Computed values

| Crystal | Space group | Theory | Result |
|---|---|---|---|
| Sr2AgSb | R-3m | PBEsol | VRH shear modulus G 25.04 GPa; Hill-averaged Young's modulus 61.62 GPa; ν$_{H}$ 0.230; isotropic aggregate V$_{P}$ 3.568 km s⁻¹; polycrystalline transverse sound velocity 2.112 km s⁻¹; elastic Debye temperature θ$_{D}$ 224.3 K |
| Co$_{2}$BaSbAs | I4mm | PET-OMat-S (machine-learned potential) | VRH shear modulus G 29.52 GPa; Hill-averaged Young's modulus 75.26 GPa; C$_{11}$ 102.7 GPa; C$_{12}$ 22.00 GPa; C$_{13}$ 45.91 GPa; C$_{33}$ 68.79 GPa |
| ZnNb$_{5}$ | Cmmm | MACE-MPA-0 (machine-learned potential) | VRH shear modulus G 41.55 GPa; Hill-averaged Young's modulus 114.9 GPa; ν$_{H}$ 0.382; isotropic aggregate V$_{P}$ 5.092 km s⁻¹; polycrystalline transverse sound velocity 2.223 km s⁻¹; elastic Debye temperature θ$_{D}$ 288.2 K |
| ScRhCd4 | F-43m | PET-OMAD-S (machine-learned potential) | VRH shear modulus G 49.76 GPa; Hill-averaged Young's modulus 129.5 GPa; C$_{11}$ 172.1 GPa; C$_{12}$ 76.34 GPa; C$_{44}$ 51.05 GPa; ω$_{max}$(Γ) of the simulation cell 295.5 cm⁻¹ |
| GeSi$_{4}$C$_{5}$ | Imm2 | PET-OMAD-S (machine-learned potential) | VRH shear modulus G 165.0 GPa; Hill-averaged Young's modulus 390.6 GPa; ν$_{H}$ 0.183; theoretical Vickers hardness (H$_{v}$, empirical model) 24.92 GPa; isotropic aggregate V$_{P}$ 10.55 km s⁻¹; polycrystalline transverse sound velocity 6.570 km s⁻¹ |
| CaLa2HfO6 | R3 | r2SCAN | VRH shear modulus G 59.33 GPa; Hill-averaged Young's modulus 151.9 GPa; C$_{11}$ 244.7 GPa; C$_{12}$ 118.2 GPa; C$_{13}$ 65.99 GPa |
| CuPtZr$_{4}$ | Cmmm | MACE-MPA-0 (machine-learned potential) | VRH shear modulus G 54.57 GPa; Hill-averaged Young's modulus 145.3 GPa; ν$_{H}$ 0.331; isotropic aggregate V$_{P}$ 4.977 km s⁻¹; polycrystalline transverse sound velocity 2.499 km s⁻¹; elastic Debye temperature θ$_{D}$ 308.7 K |
| Sc4AuZn3 | P4/mmm | PET-MAD-S 1.6 (machine-learned potential) | VRH shear modulus G 40.54 GPa; Hill-averaged Young's modulus 104.4 GPa; C$_{11}$ 146.8 GPa; C$_{12}$ 34.76 GPa; C$_{13}$ 64.85 GPa; C$_{33}$ 116.6 GPa |
| InPd$_{4}$Au | P3m1 | PET-OMAD-S (machine-learned potential) | VRH shear modulus G 37.14 GPa; Hill-averaged Young's modulus 103.6 GPa; C$_{11}$ 193.8 GPa; C$_{12}$ 147.2 GPa; C$_{13}$ 131.9 GPa; C$_{33}$ 290.9 GPa |
| Ni$_{3}$Ba$_{2}$ | P$\bar{3}$m1 | PBEsol | VRH shear modulus G 12.20 GPa; Hill-averaged Young's modulus 32.38 GPa; C$_{11}$ 105.9 GPa; C$_{12}$ 32.49 GPa; C$_{13}$ 5.56 GPa; C$_{33}$ 34.50 GPa |
| CuRbCs$_{4}$O$_{2}$Te | P4/mmm | MACE-MPA-0 (machine-learned potential) | VRH shear modulus G 8.89 GPa; Hill-averaged Young's modulus 23.27 GPa; C$_{11}$ 34.03 GPa; C$_{12}$ 12.51 GPa; C$_{13}$ 13.33 GPa; C$_{33}$ 36.56 GPa |
| Ga$_{4}$B$_{2}$N$_{4}$AsP | Cm | PET-MAD-S 1.6+D3(BJ) (machine-learned potential) | VRH shear modulus G 111.2 GPa; Hill-averaged Young's modulus 275.5 GPa; ω$_{max}$(Γ) of the simulation cell 832.9 cm⁻¹; enthalpy of mixing ΔH$_{mix}$ from the Imm2 end members Ga$_{2}$BN$_{2}$P and Ga$_{2}$BN$_{2}$As 1.956 meV/atom; ν$_{H}$ 0.239; theoretical Vickers hardness (H$_{v}$, empirical model) 16.80 GPa |
| GaSc$_{5}$N$_{6}$ | P2/m | MACE-MPA-0 (machine-learned potential) | VRH shear modulus G 132.2 GPa; Hill-averaged Young's modulus 323.8 GPa; ν$_{H}$ 0.224; isotropic aggregate V$_{P}$ 8.925 km s⁻¹; polycrystalline transverse sound velocity 5.321 km s⁻¹; elastic Debye temperature θ$_{D}$ 783.4 K |
| TiSrLi$_{2}$O$_{4}$ | I$\bar{4}$2m | rigid-ion Morse (force field) | VRH shear modulus G 35.82 GPa; Hill-averaged Young's modulus 93.85 GPa; C$_{11}$ 176.1 GPa; C$_{12}$ 68.65 GPa; C$_{13}$ 49.81 GPa; C$_{33}$ 94.75 GPa |
| YNbO$_{4}$ (yttrium niobate) | Cmc2$_{1}$ | MACE-MPA-0 (machine-learned potential) | VRH shear modulus G 59.81 GPa; Hill-averaged Young's modulus 150.0 GPa; ν$_{H}$ 0.254; isotropic aggregate V$_{P}$ 6.057 km s⁻¹; polycrystalline transverse sound velocity 3.480 km s⁻¹; elastic Debye temperature θ$_{D}$ 480.0 K |
| Li$_{2}$NaN$_{9}$ | C2/m | SevenNet-l3i5 (machine-learned potential) | VRH shear modulus G 9.72 GPa; Hill-averaged Young's modulus 26.65 GPa; ω$_{max}$(Γ) of the simulation cell 2231 cm⁻¹; enthalpy of mixing ΔH$_{mix}$ from the R$\bar{3}$m end members NaN$_{3}$ and LiN$_{3}$ 3.775 meV/atom; ν$_{H}$ 0.370; isotropic aggregate V$_{P}$ 5.140 km s⁻¹ |